Computed values

Formula & Space group & System & Functional & Result \\
\hline
CdAl$_4$As$_4$S & R3m, no. 160 & (10$\bar{1}$0)-plane biaxial strain: +0.5% & LDA & theoretical smallest direct gap 1.296 eV \\
YInS3 & Cmc21 & - & DD-r2SCANH & theoretical band gap 3.42 eV \\